Computed values

We ran GW (G₀W₀@HSE06) on monoclinic Mg₃ZnSe₃Te in Pm and found that its theoretical band gap is 3.59 eV.

We ran DFT (LDA) on monoclinic MgTiF₆ in C2/m and found that its theoretical band gap is 4.67 eV.